{"formula": "wz-Al0.67Sc0.33N:Zn,Ti with 2.08% Zn and 2.08% Ti as percentages of all cation sites", "case": "stress-free, one quasi-random Al30Sc16TiZnN48 cell", "xc": "r2SCAN+rVV10", "remark": "not checked against measurements", "a-axis lattice constant [Å]": 3.271, "unit-cell edge c [Å]": 4.989}
{"formula": "aqueous complex formation ([Co(H2O)6]^2+ + C6H4NO2^- = [Co(C6H4NO2)(H2O)4]^+ + 2 H2O)", "case": "ligand, in any protonation state: picolinate", "xc": "ωB97M-V/SMD//B3LYP-D4 with no outer waters", "remark": "this method missed its lab check; the method's mean absolute error on like measurements is 8.1 log units", "decadic logarithm of the complexation constant at 25 °C": 12.8, "standard free energy of reaction (ΔG°_r, 25 °C) [kJ/mol]": -73.3}
{"formula": "Ru", "sg": "P6_3/mmc, #194", "case": "Si randomly substituted for Ru, 6.2 per 100 lattice sites", "xc": "r2SCAN on PBEsol geometries", "approximate relative contribution of ruthenium to the PDOS at E_F [%]": 100, "approximate relative contribution of silicon to the PDOS at E_F [%]": 0.0}
{"formula": "wurtzite AlN with Sc on 27.1% of the cation sites", "case": "(0001) film at -1% biaxial strain, one quasi-random Al35Sc13N48 cell", "xc": "r2SCAN+rVV10", "effective coordination number (ECN) of Al": 4.0, "average first-shell bond length of Al [Å]": 1.896, "effective coordination number (ECN) of Sc": 4.0, "average first-shell bond length of Sc [Å]": 2.062, "effective coordination number (ECN) of N": 3.8, "average first-shell bond length of N [Å]": 1.926}
{"formula": "C", "sg": "Fd-3m, #227", "case": "Ca(C) center, charge -1, 1 unpaired electron, no free-carrier scattering, 1e20 defects/cm³", "xc": "HSE06 (partly with r2SCAN force constants) + T-matrix and Boltzmann transport", "remark": "the same calculation in r2SCAN missed its lab check on dopants that give free carriers; leaves out scattering by the defect's spin or reorientation; from a small supercell, whose images affect the defect strongly", "κ_lat at 300 K with the defects modeled as pure mass disorder [W/(m K)]": 910, "phonon thermal conductivity at 300 K with defect-induced force-constant changes but no mass difference [W/(m K)]": 588}
{"formula": "amorphous SiO2 with 4.1 OH per nm²", "case": "full inhibitor layer of pinacolborane (bound by HBpin + H* → BC6H12O2* + H2), 1.45 nm² cell, 2.8 molecules per nm²", "xc": "rev-vdW-DF2//r2SCAN+rVV10", "remark": "r2SCAN+rVV10 missed its lab check on layers' densities and losses; one patch of a glass that a learned potential made; sensitive to the site; the slab has a lower form; this layer may not form", "mean per-molecule reaction energy (ΔE) [eV]": -1.24, "reaction energy of re-inserting the least stable molecule into the layer [eV]": -0.86}
{"formula": "amorphous In-Ga-Zn-O (In:Ga:Zn = 3:1:2)", "case": "In atom (bonded to 5 O at 2.07 to 2.54 Å), defect-free, quenched sample 2", "xc": "LAK on r2SCAN geometries", "remark": "such values missed their lab check, which had only other elements; a learned potential made the glass", "quadrupole coupling constant C_Q of ¹¹⁵In [MHz]": 197}
{"formula": "monoclinic HfO2", "sg": "P21/c", "case": "Ti on Hf's site next to interstitial N, in its lowest form at each charge", "xc": "r2SCAN meta-GGA", "remark": "not checked against measurements", "charge-state transition level (+1/+2) referenced to the VBM [eV]": 1.08, "pressure coefficient of the (+2/+1) charge transition level with respect to the valence band edge [meV/GPa]": -11, "d[E_C − ε(+2/+1)]/dP [meV/GPa]": 16}
{"formula": "GaP", "sg": "F-43m", "case": "P vacancy at the intrinsic stacking fault on (111), charge +1, relative to its site in the bulk on the polar fault's lower-energy side", "xc": "HSE06 on r2SCAN geometries (VASP)", "remark": "not checked against measurements; a lower structure may be missing; uncertain by about 0.005 eV from the potential step across the fault", "segregation energy E_seg (negative if favourable) in locally hexagonal stacking, 0.4 Å from the fault centre on the anion-face side [eV]": -0.079, "segregation energy in a hexagonally stacked layer 2.8 Å from the fault centre towards the cation face [eV]": -0.015}
{"formula": "the reaction MoOI4* → MoOI3* + I* on Si-terminated tetragonal MoSi2(112)", "xc": "r2SCAN+rVV10//rev-vdW-DF2", "remark": "the same calculation in rev-vdW-DF2 missed its lab check; the surface itself rearranges", "activation energy (E_a) relative to the adsorbed reactant state [eV]": 0.16}
{"formula": "gaseous RuCl3", "case": "name: ruthenium trichloride", "xc": "CCSD(T)//ωB97X-D3(BJ)", "remark": "not checked against measurements", "IE_v [eV]": 9.67, "IP_ad [eV]": 9.51, "vertical electron affinity [eV]": 3.07, "AEA [eV]": 3.82, "VDE (anion) [eV]": 4.20}
{"formula": "reaction Ni(CH2CHCH2)(Cp)* → Ni(Cp)* + CH2CHCH2* on Ni/Si-terminated NiSi(111) precovered with 2.6 Si per nm²", "case": "1.16 nm² cell", "xc": "rev-vdW-DF2", "remark": "this method missed its lab check on clean surfaces' barriers", "activation energy (E_a) relative to the adsorbed reactant state [eV]": 0.34, "apparent activation energy relative to the gas-phase reactant [eV]": -1.36}
{"formula": "amorphous In-Ga-Zn-O (In:Ga:Zn = 1:1:2)", "case": "O atom (neighbours Ga at 1.89 Å (which has 4 O), Zn at 1.97 Å (5 O), Zn at 2.06 Å (4 O), In at 2.63 Å (6 O); 2.02 Å from the defect) at an O vacancy (charge +2; the missing O was bonded to 2 In and 2 Zn; nearest metals Zn at 2.0 Å, In at 2.4 Å, In at 2.4 Å, Zn at 3.0 Å and Ga at 3.4 Å)", "xc": "LAK ΔSCF on r2SCAN geometries", "remark": "not checked against measurements; a learned potential made the glass; includes a lasting rearrangement of the glass; without the cell's charged background, about 0.2 eV higher per unit of positive charge", "core-electron binding energy shift ΔCEBE of O 1s from the O mean in the defect-free film [eV]": 0.20}
{"formula": "[Al(N(CH3)2)2I] adsorbed on a γ-TiAl(110) slab terminated by Al atoms", "xc": "detailed balance with unit sticking on optB88-vdW//rev-vdW-DF2", "remark": "the same calculation in rev-vdW-DF2 missed its lab check on binding energies", "log10 k_des (s⁻¹) at 200 °C": -10.4, "log10 k_des (s⁻¹) at 300 °C": -5.1, "log10 k_des (s⁻¹) at 400 °C": -1.4}
{"formula": "gaseous InCl2(NC4H8)", "case": "name: dichloro(pyrrolidino)indium", "xc": "ωB97M-V//ωB97X-D3(BJ)", "E(anion, optimized) − E(anion, neutral geometry) [eV]": -1.38}
{"formula": "indium zinc oxide (amorphous, 1 In per 1 Zn)", "case": "In atom (neighbours O at 2.06, 2.09, 2.09, 2.15 and 2.20 Å; nearest metal Zn at 3.01 Å; 4.21 Å from the defect) at interstitial H (charge 0; as H on metal; nearest metals Zn at 1.7 Å, In at 2.2 Å, Zn at 2.3 Å, In at 2.6 Å and Zn at 2.9 Å)", "xc": "r2SCAN meta-GGA", "remark": "a learned potential made the glass; the structure isn't a minimum in HSE06; this method's Ga and In couplings were 30 to 70% too small in two measured radicals; the isotropic part lacks core polarization; this form is never the stable one in HSE06", "a_iso(¹¹⁵In) [MHz]": -38.4, "principal value of A(¹¹⁵In) with the smallest magnitude [MHz]": -33.8, "middle eigenvalue of the In-115 hyperfine matrix (ordered by magnitude) [MHz]": -39.7, "largest-magnitude eigenvalue of the In-115 hyperfine matrix [MHz]": -41.7}
{"formula": "thermal ALD growth of Rh on the (111) face of rhodium by successive exposures to (η5-cyclopentadienyl)bis(η2-ethene)rhodium, CH3CH2I and H2", "case": "doses: 10 Pa for 2 s then 100 Pa for 10 s then 100 Pa for 10 s, with 5 s purges", "xc": "a mean-field microkinetic model on RPBE//rev-vdW-DF2 (worse than guessing on published processes)", "remark": "this model missed its lab check; the model has no sink for the precursor's carbon, so any that stays limits growth; no growth of Rh; that may be false, as this functional puts deposition too far uphill", "net Rh growth per cycle at 100 °C [atoms/nm²]": 0.00, "net Rh growth per cycle at 200 °C [atoms/nm²]": 0.00, "net Rh growth per cycle at 300 °C [atoms/nm²]": 0.00, "net Rh growth per cycle at 400 °C [atoms/nm²]": 0.00}
{"formula": "SnH2(AsH3)⁻(g) → SnH(AsH3)(g) + H⁻(g)", "xc": "ωB97M-V//ωB97X-D3(BJ)", "remark": "not checked against measurements", "energy of dissociation at 0 K [eV]": 2.72}
{"formula": "Pca2_1 ZrO2:(Gd,Ti) with 6.25% Gd and 3.12% Ti on the cation sublattice and 1.56% charge-compensating V_O on the O sublattice", "case": "stress-free, one quasi-random Zr29Gd2TiO63 cell, single domain, axis 1 the long one and 3 along the polarization as counted from fluorite", "xc": "r2SCAN meta-GGA", "remark": "not checked against measurements", "e33 [C/m²]": -1.83, "e31 [C/m²]": -2.89, "e32 [C/m²]": -2.35, "e15 [C/m²]": -0.35, "e24 [C/m²]": 0.72}
{"formula": "pair of neutral Ge and Lu atoms in vacuum", "case": "lowest electronic state found, spin-unrestricted", "xc": "scalar-relativistic Hartree-Fock", "remark": "unlike r2SCAN's", "net number of unpaired electrons at 0.4 Å": 3, "net number of unpaired electrons at 0.8 Å": 3, "net number of unpaired electrons at 2.2 Å": 3}
{"formula": "reaction Si(CH3)3(N(C(CH3)(NCH3))(CH3))* → Si(CH3)2(N(C(CH3)(NCH3))(CH3))* + CH3* on Cu(111)", "xc": "r2SCAN+rVV10//rev-vdW-DF2", "remark": "the same calculation in rev-vdW-DF2 missed its lab check", "activation energy (E_a) relative to the adsorbed reactant state [eV]": 1.42, "apparent activation energy relative to the gas-phase reactant [eV]": 0.15}
{"formula": "gas-phase dissociative ionization e⁻ + SiCl3(acac) → SiCl3⁺ + acac + 2 e⁻", "case": "acac: acetylacetonato", "xc": "ωB97M-V//ωB97X-D3(BJ)", "remark": "not checked against measurements", "E_th (thermochemical, 0 K) [eV]": 11.97}
{"formula": "[Co(HO2)(H2O)5]²⁺(aq)", "case": "octahedral, quintet, ligand bound by 1 O, protonated at O; ligand, in any protonation state: peroxide", "xc": "ωB97M-V/SMD//B3LYP-D4 with no outer waters", "remark": "a ligand is largely a radical, so the oxidation state is only formal", "HOMO energy [eV]": -10.863, "ε_LUMO (orbital may be diffuse) [eV]": -1.438, "Gibbs energy of solvation in a continuum solvent [kJ/mol]": -933.1, "electric dipole moment μ (centre-of-mass origin) [D]": 7.52}
{"formula": "zinc-blende SiGe", "sg": "F-43m", "case": "interstitial Ar, an ordered alloy, in the lowest form on its migration path", "xc": "r2SCAN meta-GGA", "remark": "not checked against measurements", "isotropic elastic dipole in charge state 0 (positive for lattice expansion) [eV]": 14.3}
{"formula": "ligand substitution [Pd(H2O)4]²⁺ + C2H3O2⁻ ⇄ [Pd(C2H3O2)(H2O)3]⁺ + H2O in aqueous medium", "case": "ligand, in any protonation state: acetate", "xc": "LC-ωPBE-D3(BJ)/SMD//B3LYP-D4 with no outer waters", "remark": "the same calculation in ωB97M-V/SMD missed its lab check; the method's mean absolute error on like measurements is 8.8 log units", "decadic logarithm of the complexation constant at 25 °C": 14.8}
{"formula": "aqueous cleavage of the Si-F bond of Si(SiH3)3-F (a cluster model of silicon after a halogen's etch) by water (helped by NH4⁺)", "case": "3 further explicit waters, etchant at 1 mol/L, direct path with no adduct", "xc": "r2SCAN-D4/SMD//B3LYP-D4", "remark": "this method missed its lab check; the change with temperature is unreliable", "log10 of the Eyring rate constant per bond (s⁻¹) at 80 °C and 1 M etchant": 0.2}
{"formula": "gas-phase dissociation CuCl(C2Me2)⁺ → Cu(C2Me2) + Cl⁺", "case": "C2Me2: 2-butyne", "xc": "ωB97M-V//ωB97X-D3(BJ)", "remark": "not checked against measurements; the double hybrid and the other functionals disagree", "energy of dissociation at 0 K [eV]": 9.17}
{"formula": "bare Pt(111)", "case": "reaction Ru(tmm)(CO)3 → C7H5O3Ru* + H* (by C-H scission; Ru(tmm)(CO)3 = tricarbonyl(trimethylenemethane)ruthenium) at a full inhibitor layer of butanethiol (bound by BuSH → C4H9S* + ½ H2; 5.4 per nm²), less one molecule per cell,, 1.67 nm² cell", "xc": "rev-vdW-DF2//r2SCAN+rVV10", "remark": "not checked against measurements; an unconfirmed saddle", "transition-state energy relative to the separated reactants [eV]": 0.94, "activation barrier from the adsorbed state [eV]": 1.45, "transition-state energy difference between the inhibited and uninhibited surfaces (inhibited − uninhibited, each at its best site) [eV]": 3.26}
{"formula": "AbbA BaC-stacked antiparallel heterobilayer of CdBr2 on InSe", "case": "sites lettered from the bottom, anions in capitals, strained to a common lattice", "xc": "rev-vdW-DF2 in Quantum ESPRESSO on VASP's geometries", "remark": "not checked against measurements", "potential step (top vacuum minus bottom vacuum) [mV]": 56.7}
{"formula": "interfacial Ge dangling bond (Si₂Ge back-bonds) at SiO2 on unstrained Si0.25Ge0.75(001)", "case": "1.4 Å into the Si0.25Ge0.75 from interface 1, total charge +1, reaction: Ge-H + H in a bond of the channel → bare Ge + H2", "xc": "HSE06 hybrid DFT", "remark": "one path at one site in one model; the reactants have a lower arrangement; this method missed its lab check", "energy barrier from the initial state to the transition state [eV]": 0.80, "reaction energy, ΔE [eV]": -0.09}
{"formula": "amorphous In-Ga-Zn-O (In:Ga:Zn = 3:1:1)", "case": "Zn atom (bonded to 4 O; 2.29 Å from the defect) at interstitial H (charge -1; as H on metal; nearest metals Zn at 1.7 Å, In at 1.9 Å, Zn at 2.3 Å, In at 2.7 Å and In at 3.3 Å)", "xc": "HSE06 on r2SCAN geometries", "remark": "such values missed their lab check; a learned potential made the glass; usually not the lowest form at this charge; includes a lasting rearrangement of the glass", "QCC C_Q for Zn-67 [MHz]": 31.3}
{"formula": "one Cl atom replacing one Si atom 4.6 Å under the Si-terminated (111) face of NiSi2", "xc": "RPBE on rescaled rev-vdW-DF2 geometries", "remark": "the same calculation in rev-vdW-DF2 missed its lab check on pure metals", "substitution energy of Cl for Si (Cl referenced to gas-phase HCl minus ½ H2, Si to solid Si) [eV]": 3.46}